When a vacancy of In next to a vacancy of O in InGaZnO4 (space group P2/m) (Ga and Zn ordered in rows, charge -1, on the O site with 1 Zn at 1.98 Å and 3 In at 2.15 to 2.17 Å and the In site with 6 O at 2.15 to 2.21 Å, atom: O with 1 Zn at 1.88 Å and 2 In at 2.06 Å, 2.4 Å from the defect) is calculated with PBEsol ΔSCF on r2SCAN geometries (remark: such values missed their lab check), the O 1s core-level shift relative to the same site in the perfect crystal is -1.34 eV and the O 1s core-level shift with respect to the site-averaged pristine bulk value is -1.57 eV.

When an O atom (in C2H7HfO3; bonded to H and Hf; accepting an H bond from O) of the adsorbed product of the step O-Hf(OMe)3* + H2O → O-Hf(OH)(OMe)2* + MeOH (earlier: Hf(OMe)4 monomer binds at O-H and loses OMe as MeOH) on α-cristobalite SiO2(101) slab with single (Q3) silanols at a coverage of 4.9 nm⁻² (adsorbate coverage of 0.61 per nm²) is calculated with PBEsol ΔSCF on r2SCAN+rVV10 geometries (remark: not checked against measurements; the product may have lower forms), the O 1s BE shift from O with 2 bonded H neighbors in H2O vapor is -2.18 eV.

When an O atom (bonded to 2 Hf at 2.10 to 2.33 Å and 2 Zr at 2.11 to 2.23 Å; 2.1 Å from the defect's centre; 3.0 Å into the orthorhombic Hf0.5Zr0.5O2 from the interface) at interstitial H (charge -1; 3.4 Å into the orthorhombic Hf0.5Zr0.5O2 from the interface) in a stack of amorphous SiO2 with an orthorhombic Hf0.5Zr0.5O2(100) overlayer is calculated with HSE06 ΔSCF (remark: atoms' shifts narrowly missed their lab check; one small model of the interface; the alloy is an ordered stand-in), the core-level O 1s binding-energy shift (relative to the mean line inside the orthorhombic Hf0.5Zr0.5O2 without the defect) is -0.19 eV.

We ran RPBE ΔSCF on r2SCAN+rVV10 geometries on an O atom (bonded to 2 Si of the surface) of reacted O3 (split into 2 × O (on Si) and O (on Co and Si)) on bare CoSi2(111), ending in a Si-Co-Si trilayer (coverage 0.91 per nm²) (remark: not checked against measurements; other products may be lower) and found that its ΔBE(O 1s) relative to O-bonded O in O3 gas, after adding the adsorbate-free surface work function Φ is -5.63 eV.

When the (Al_Zr + Al_Zr) complex in HfZrO4 (space group Pc, No. 7) (polar orthorhombic phase, Hf and Zr in alternate (001) planes, charge -2, atom: O with 1 Al at 1.85 Å and 2 Hf at 2.01 to 2.13 Å, 1.8 Å from the defect) is calculated with HSE06 ΔSCF on r2SCAN geometries (remark: such values missed their lab check), the O 1s core-level shift relative to the same site in the perfect crystal is -1.12 eV and the O 1s core-level shift with respect to the site-averaged pristine bulk value is -0.89 eV.

When an O atom (neighbours Zn at 1.96 Å (which has 4 O), Zn at 1.97 Å (4 O), In at 2.21 Å (6 O), Zn at 2.27 Å (5 O); 2.59 Å from the defect) at interstitial H (charge -1; as H on metal; nearest metals Ga at 1.6 Å, Zn at 2.1 Å, In at 3.1 Å, Zn at 3.2 Å and In at 3.3 Å) in amorphous phase of In-Ga-Zn-O with 3:1:2 cation stoichiometry is calculated with r2SCAN ΔSCF (remark: not checked against measurements; a learned potential made the glass; usually not the lowest form at this charge; includes a lasting rearrangement of the glass; without the cell's charged background, about 0.2 eV higher per unit of positive charge), the EB(O 1s) − ⟨EB(O 1s, defect-free film)⟩ is -0.64 eV.

When an O atom (neighbours Zn at 1.93 Å (which has 4 O), In at 2.07 Å (5 O), In at 2.16 Å (5 O); 2.56 Å from the defect) at interstitial H (charge -1; as H on metal; nearest metals In at 1.9 Å, Zn at 2.0 Å, In at 2.0 Å, Ga at 3.2 Å and In at 3.5 Å) in amorphous phase of In-Ga-Zn-O with 4:1:1 cation stoichiometry is calculated with HSE06 ΔSCF on r2SCAN geometries (remark: not checked against measurements; a learned potential made the glass; usually not the lowest form at this charge; without the cell's charged background, about 0.2 eV higher per unit of positive charge), the EB(O 1s) − ⟨EB(O 1s, defect-free film)⟩ is -0.85 eV.

We ran PBEsol ΔSCF on r2SCAN+rVV10 geometries on an O atom (bonded to N and Si of the surface; accepting 2 H bonds from N) of reacted atomic O (turned into H2NO (with NH2 from the slab, on Si)) on β-Si3N4 (10-10) facet functionalized with NH2 at 4.5/nm² and NH at 4.5/nm² (adsorbate coverage of 0.76 per nm²) (remark: not checked against measurements; other products may be lower) and found that its O 1s BE shift from O with 2 bonded H neighbors in H2O vapor is -2.91 eV.

When an O atom (in C9H21O3Ti; bonded to C and Ti, and to Hf of the surface; one of 2 alike) of the adsorbed product of the step O-H* + Ti(OiPr)4 → O-Ti(OiPr)3* + iPrOH on hydroxylated monoclinic HfO2 (-111) facet with 2.3 terminal OH and 2.3 μ-OH groups per nm² (adsorbate coverage of 0.76 per nm²) is calculated with PBEsol ΔSCF on r2SCAN+rVV10 geometries (remark: not checked against measurements; the product may have lower forms), the core-level O 1s binding-energy shift (relative to O bonded to C and Ti in gaseous Ti(OiPr)4) is -0.11 eV.

We ran r2SCAN ΔSCF on an O atom (neighbours Ga at 1.84 Å (which has 4 O), Ga at 1.88 Å (4 O), In at 2.14 Å (6 O)) in amorphous phase of In-Ga-Zn-O with 2:2:1 cation stoichiometry (pristine structure from quench run 8) (remark: not checked against measurements; a learned potential made the glass) and found that its EB(O 1s) − ⟨EB(O 1s, defect-free film)⟩ is 0.86 eV.

When an O atom (bonded to 4 Al at 1.80 to 2.25 Å; 4.6 Å from the defect's centre; 1.3 Å into the amorphous Al2O3 from the interface) at an O vacancy (charge 0; 0.5 Å into the amorphous SiO2 from the interface) in a stack of a-Al2O3-coated a-SiO2 is calculated with PBEsol ΔSCF on HSE06 geometries (remark: atoms' shifts narrowly missed their lab check; one small model of the interface), the EB − ⟨EB⟩ for O 1s (average taken inside the amorphous Al2O3 without the defect) is 0.02 eV, the O 1s initial-state shift with respect to the average binding energy in the interior of the amorphous Al2O3 without the defect is 0.13 eV and the O 1s final-state shift, referenced to the mean peak position in the interior of the pristine amorphous Al2O3 is -0.11 eV.

When an O atom (bonded to 3 Hf at 2.08 to 2.17 Å; 0.8 Å into the amorphous HfO2 from the interface) in a stack of a-HfO2-coated a-In3GaZn2O8 is calculated with PBEsol ΔSCF on HSE06 geometries (remark: atoms' shifts narrowly missed their lab check; one small model of the interface; includes this model's interface dipole), the O 1s XPS peak shift towards higher binding energy from the average position inside the amorphous In3GaZn2O8 is -0.05 eV, the initial-state O 1s core-level shift with respect to the average line position inside the a-In3GaZn2O8 is -0.18 eV and the final-state part of the O 1s CLS (vs. a-In3GaZn2O8 interior mean) is 0.13 eV.